OH-terminated α-cristobalite SiO2(101) with 4.9 single Si-OH groups per nm², band of the Si-O stretch of OH bonded to Si (mixed with the motion of the slab's own bonds; bend of OH bonded to Si; the lower in wavenumber of 2 such; 2 modes per cell) at the reacting site after the step Mg-O-H* + HfCl4 → Mg-O-HfCl3* + HCl (earlier: MgCp2 binds at O-H and loses Cp as CpH, then H2O replaces the grafted group's Cp with OH, releasing CpH), 1.6 nm² surface cell; DFT (PBEsol) (remark: such values missed their lab check in r2SCAN+rVV10; the product may have lower forms); intensity-weighted centroid of the harmonic frequencies 908 cm⁻¹